Calculated properties

At the PET-MAD-S 1.6+D3(BJ) (machine-learned potential) level, Cu2Ga2Se3Te in C2 shows a lowest ω_opt(Γ) (< 0 if imaginary) of 53.45 cm⁻¹.